Crystal	Case	Functional	Remark	Result
a-TiO2 with a surface OH coverage of 4.1 per nm²	bis(acetylacetonato)dicarbonylruthenium adsorbed, 1.46 nm² cell	r2SCAN+rVV10	a lower, reacted state exists; one patch of a glass that a learned potential made	change in the cell's dipole moment on adsorption (positive if its positive end points outward) 0.32 e Å; zero-point correction to the adsorption energy 0.06 eV; harmonic entropy of adsorption (250 °C, 1 bar) -238 J/(mol K)
clean Cu(111)	reaction CoCp(CO)2 → Co(C5H5)(CO)* + CO* (CoCp(CO)2 = dicarbonyl(cyclopentadienyl)cobalt) at a full inhibitor layer of aniline (bound by aniline → C6H6N* + ½ H2; 5.4 per nm²), less one molecule per cell,, 1.48 nm² cell	r2SCAN+rVV10	not checked against measurements; the top may be a constrained point on the way into the layer	transition-state energy (relative to the separated reactants) 1.87 eV; shift of the transition-state energy by the inhibitor (inhibited less uninhibited surface, each at its best site) 2.94 eV
clean Co(0001)	H2O adsorbed on a full inhibitor layer of acetylacetone (enol) (bound by Hacac → C5H7O2* + ½ H2; 2.7 per nm²), 1.47 nm² cell	r2SCAN+rVV10	this method missed its lab check on layers' densities and losses	molecular adsorption energy (negative if bound) -0.40 eV
a-HfO2 with a surface OH coverage of 6.7 per nm²	reaction O-H* + HfCp(NMe2)3 → O-Hf(C5H5)(NMe2)2* + HNMe2 (HfCp(NMe2)3 = (cyclopentadienyl)tris(dimethylamido)hafnium) at a full inhibitor layer of 1-hexyne (bound by BuCCH + OH* → C6H9* + H2O; 5.0 per nm²), less one molecule per cell,, 1.19 nm² cell, gas at 10 Pa	transition-state theory on r2SCAN+rVV10	not checked against measurements; from a constrained structure, not a true saddle; one patch of a glass that a learned potential made; with estimated vibrations	Arrhenius activation energy of the reaction from the adsorbed state (250 °C) 3.45 eV; log10 of the prefactor of the reaction from the adsorbed state in s⁻¹ (250 °C) 8.1; log10 of the rate constant of the reaction from the adsorbed state in s⁻¹ (250 °C) -25.1; log10 of the reaction probability per collision (250 °C) -36.9
clean W(110)	reaction MoOF4 → MoF4* + O* at a full inhibitor layer of butanethiol (bound by BuSH → C4H9S* + ½ H2; 6.1 per nm²), less one molecule per cell,, 1.48 nm² cell, gas at 10 Pa	transition-state theory on r2SCAN+rVV10	not checked against measurements; from a constrained structure, not a true saddle; the adsorbed precursor is ionized, so this holds only at about one per cell; the rate leaves out the wait in a deeper state, so may be far too fast; the reference layer relaxed to a lower form; the top may be a constrained point on the way into the layer; with estimated vibrations	Arrhenius activation energy of the reaction from the adsorbed state (400 °C) 0.25 eV; log10 of the prefactor of the reaction from the adsorbed state in s⁻¹ (400 °C) 12.2; log10 of the rate constant of the reaction from the adsorbed state in s⁻¹ (400 °C) 10.3
bare TiC(100)	bis(ethylcyclopentadienyl)ruthenium adsorbed, 1.21 nm² cell	r2SCAN+rVV10	-	shortest distance from the molecule's C to the surface's Ti 2.84 Å; net Bader charge of the adsorbed molecule -0.07 e
clean Ru(0001)	reaction PC4H11O3* + PC4H10O3* → P2C8H19O5* + H2O* at a full inhibitor layer of butylphosphonic acid (bound by BuPO3H2 → PC4H10O3* + ½ H2; 5.7 per nm²), 1.57 nm² cell	transition-state theory on rev-vdW-DF2//r2SCAN+rVV10	r2SCAN+rVV10 missed its lab check on layers' densities and losses; a lower path may exist; faster ways of decomposing weren't searched; other bonds change too; the product can fall back, so it assumes a further step that takes 1 s; the products may lie far above their lowest places; with estimated vibrations	log10 of the net rate per site in s⁻¹, ignoring competing reactions (150 °C) -10.2; log10 of the net rate per site in s⁻¹, ignoring competing reactions (250 °C) -8.3; log10 of the net rate per site in s⁻¹, ignoring competing reactions (350 °C) -7.0; log10 of the net rate per site in s⁻¹, ignoring competing reactions (450 °C) -6.0
clean Mo(110)	reaction Ru(acac)2(CO)2 → Ru(acac)(CO)2* + acac* (Ru(acac)2(CO)2 = bis(acetylacetonato)dicarbonylruthenium), 1.54 nm² cell, gas at 10 Pa	transition-state theory on rev-vdW-DF2//r2SCAN+rVV10	this method missed its lab check on sticking probabilities; a higher saddle may lie on the way; a lower path may exist; a structure isn't fully relaxed; an unconfirmed saddle; the saddle may be that of another motion; with estimated vibrations	log10 of the reverse rate constant in s⁻¹ (250 °C) 4.3; log10 of the reaction probability per collision (250 °C) 0.0
pristine (100) surface of TiN	Mo(CO)6 adsorbed on a full inhibitor layer of isopropanol (bound by iPrOH → C3H7O* + ½ H2; 5.0 per nm²), 1.78 nm² cell	r2SCAN+rVV10	not checked against measurements; its electronic state is in doubt	molecular adsorption energy (negative if bound) -0.38 eV
(0001)-oriented 4H-SiC whose topmost Si atoms each carry one OH	tetrakis(ethylmethylamido)hafnium adsorbed, 1.80 nm² cell	r2SCAN+rVV10	on the hexagonally stacked one of this polytype's two terraces	shortest distance from the molecule's H to the surface's H 2.07 Å; net Bader charge of the adsorbed molecule 0.04 e
amorphous Si3N4, surface groups: 4.3 NH2/nm² + 4.3 NH/nm²	reaction [C9H21NO3Si]H* + Ru(EtCp)2 → [C9H21NO3Si]Ru(EtCp)* + EtCpH (Ru(EtCp)2 = bis(ethylcyclopentadienyl)ruthenium) at a full inhibitor layer of (3-aminopropyl)triethoxysilane (bound by APTES → SiC9H22NO3* + H*; 1.7 per nm²), less one molecule per cell,, 1.16 nm² cell	r2SCAN+rVV10	not checked against measurements; its edge-sharing tetrahedra may be unusually reactive; one patch of a glass that a learned potential made; the slab has a lower form	transition-state energy (relative to the separated reactants) 2.14 eV; activation barrier (from the adsorbed state) 3.34 eV; reaction energy (from the separated reactants to the adsorbed products) 1.75 eV; reaction energy (from the separated reactants to the separated products) 2.44 eV
amorphous SiO2 (4.1 OH per nm²) that has undergone O-H* + WCl5 → O-WCl4* + HCl	H2 adsorbed, 1.45 nm² cell	transition-state theory on rev-vdW-DF2//r2SCAN+rVV10	not checked against measurements; one patch of a glass that a learned potential made; the precursor's own reaction is doubtful; the slab has a lower form	log10 of the rate constant of molecular desorption in s⁻¹ (150 °C) 12.8; log10 of the rate constant of molecular desorption in s⁻¹ (250 °C) 12.7; log10 of the rate constant of molecular desorption in s⁻¹ (350 °C) 12.7; log10 of the rate constant of molecular desorption in s⁻¹ (450 °C) 12.6
AlN(0001), with NH2 on three in four of the top Al atoms and NH3 on the rest, carrying the product of Mo(cht)(CO)3 → Mo(cht)(CO)2* + CO	H2 adsorbed, 1.00 nm² cell	transition-state theory on optB88-vdW//r2SCAN+rVV10	not checked against measurements; the polar slab has an unscreened field	Arrhenius activation energy of molecular desorption (250 °C) 0.03 eV; log10 of the rate constant of molecular desorption in s⁻¹ (150 °C) 11.9; log10 of the rate constant of molecular desorption in s⁻¹ (250 °C) 12.0; log10 of the rate constant of molecular desorption in s⁻¹ (350 °C) 12.1; log10 of the rate constant of molecular desorption in s⁻¹ (450 °C) 12.1
amorphous Al2O3 bearing 7.2 fluorine atoms per square nanometer	reaction Mo(PhEt)2 → Mo(PhEt)* + PhEt (Mo(PhEt)2 = bis(ethylbenzene)molybdenum), 2.22 nm² cell	rev-vdW-DF2//r2SCAN+rVV10	r2SCAN+rVV10 missed its lab check on barriers; a higher saddle may lie on the way; a lower path may exist; a structure isn't fully relaxed; one patch of a glass that a learned potential made; the saddle covers only part of the step; the slab has a lower form	transition-state energy (relative to the separated reactants) 1.07 eV
amorphous MoO3 surface bearing 4.1 OH groups per square nanometer, a model of the native oxide on Mo metal	reaction O-H* + MoCl5 → O-MoCl4* + HCl at a full inhibitor layer of (dimethylamino)trimethylsilane (bound by SiMe3(NMe2) + H* → SiC3H9* + C2H7N; 2.7 per nm²), 1.46 nm² cell, gas at 10 Pa	transition-state theory on r2SCAN+rVV10	not checked against measurements; a surface atom is drawn up, over an unknown barrier; from a constrained structure, not a true saddle; may be too low, as electrons probably enter the slab's coarsely sampled conduction band; one patch of a glass that a learned potential made; the true top may be higher; with estimated vibrations	Arrhenius activation energy of the reaction from the adsorbed state (400 °C) 0.24 eV; log10 of the prefactor of the reaction from the adsorbed state in s⁻¹ (400 °C) 13.2; log10 of the rate constant of the reaction from the adsorbed state in s⁻¹ (400 °C) 11.4; log10 of the reaction probability per collision (400 °C) -1.8
wz-CoO(0001) with 5.7 bridging OH nm⁻², as a model of the native oxide on cobalt	reaction Mo(PhEt)2 → C16H19Mo* + H* (by C-H scission; Mo(PhEt)2 = bis(ethylbenzene)molybdenum), 1.40 nm² cell, gas at 10 Pa	transition-state theory on rev-vdW-DF2//r2SCAN+rVV10	this method missed its lab check on sticking probabilities; a lower path may exist; a spin crossing wasn't calculated; a structure isn't fully relaxed; the product can fall back, so it assumes a further step that takes 1 s; this method nearly closes the oxide's gap; with estimated vibrations	log10 of the net rate per site in s⁻¹, ignoring competing reactions (150 °C) -19.1; log10 of the net rate per site in s⁻¹, ignoring competing reactions (250 °C) -18.1; log10 of the net rate per site in s⁻¹, ignoring competing reactions (350 °C) -17.4; log10 of the net rate per site in s⁻¹, ignoring competing reactions (450 °C) -16.9
hexagonal La2O3(0001) surface with a hydroxyl density of 10.0 OH/nm²	reaction MoO2Cl2 → MoO2Cl* + Cl* at a full inhibitor layer of aniline (bound by aniline + OH* → C6H6N* + H2O; 3.3 per nm²), less one molecule per cell,, 1.20 nm² cell, gas at 10 Pa	transition-state theory on r2SCAN+rVV10	not checked against measurements; from a constrained structure, not a true saddle; the slab has a lower form; the surface has many forms, and lower ones may exist; with estimated vibrations	log10 of the prefactor of the reaction from the adsorbed state in s⁻¹ (400 °C) 14.3; log10 of the rate constant of the reaction from the adsorbed state in s⁻¹ (400 °C) 11.4
distorted bare cubic TaN(100) surface	tetrakis(dimethylamido)hafnium adsorbed on a full inhibitor layer of bis(dimethylamino)dimethylsilane (bound by SiMe2(NMe2)2 → SiC4H12N* + C2H6N*; 1.3 per nm²), 1.54 nm² cell	rev-vdW-DF2//r2SCAN+rVV10	not checked against measurements; its electronic state is in doubt; the ideal slab's distortion is peculiar to this cell	molecular adsorption energy (negative if bound) -0.74 eV
hydroxylated (0001) face of hexagonal wurtzite ZnO with OH in bridging positions at 5.6 groups per nm²	reaction Ru(dmbd)(CO)3 → Ru(dmbd)(CO)2* + CO (Ru(dmbd)(CO)3 = tricarbonyl(2,3-dimethylbutadiene)ruthenium), 1.08 nm² cell	r2SCAN+rVV10	this method missed its lab check on barriers; the polar slab has an unscreened field	transition-state energy (relative to the separated reactants) 0.48 eV
Ge(100) (2×1) reconstructed surface with every dimer atom capped by one H	reaction PH2(tBu) → PH2* + tBu* (PH2(tBu) = (tert-butyl)phosphine), 1.28 nm² cell	HSE06-D3(BJ)//r2SCAN+rVV10	r2SCAN+rVV10 missed its lab check on barriers; a higher saddle may lie on the way; a lower path may exist	activation barrier (from the adsorbed state) 3.28 eV; transition-state energy (relative to the separated reactants) 2.80 eV